Task: estimate the LAK on r2SCAN geometries result for an O atom (bonded to 1 In and 2 Ga; 2.81 Å from the defect) at interstitial H (charge -1; as a hydroxyl; nearest metals Ga at 2.4 Å, In at 2.6 Å, Ga at 2.7 Å, Ga at 2.8 Å and Ga at 3.1 Å) in amorphous indium gallium oxide with an atomic In:Ga ratio of 1:2 (remark: such values missed their lab check; a learned potential made the glass; metals trap two of the electrons, and in HSE06 such forms are almost never as stable as charge +1; includes a lasting rearrangement of the glass).
Answer: ¹⁷O QCC (C_Q) 4.36 MHz

Task: estimate the HSE06 on r2SCAN geometries result for an O atom (bonded to 2 In and 2 Ga at 2.04 to 2.19 Å) in amorphous indium gallium oxide with an atomic In:Ga ratio of 2:1 (no defects, quench #6) (remark: such values missed their lab check; a learned potential made the glass).
Answer: ¹⁷O QCC (C_Q) 1.67 MHz